First-principles data

Q: What does DD-PBE0 on HSE06 geometries give for Ti on Hf's site next to interstitial N in monoclinic HfO2 (space group P21/c) (charge 0, spin 1/2, about C1 symmetry, nucleus: Hf with 7 O at 2.05 to 2.54 Å and 1 N at 2.45 Å, 2.45 Å from the atom with the most spin) (remark: hardly checked against measurements for such a metal; this charge is never the stable one; the isotropic part lacks core polarization)?
A: The ¹⁷⁷Hf Fermi contact hyperfine interaction is 5.34 MHz and the ¹⁷⁷Hf dipolar HFC A_dip (A∥ = A_iso + 2A_dip) is 2.29 MHz.